Computed values

Crystal, Symmetry, System, Functional, Result
Sr3SiSe, "Imma, No. 74", -, r²SCAN, ρ 3.313 g/cm^3; avg. NN distance r_NN 3.018 Å; lattice parameter along the a axis 7.978 Å; lattice constant b 12.00 Å; length of lattice vector c 7.744 Å; average distance from the Sr site to its first coordination shell 3.112 Å
LiTlTiF6, "P312, No. 149", -1.5% (0001) biaxial strain, HSE, average volume per atom 16.1 Å³ per atom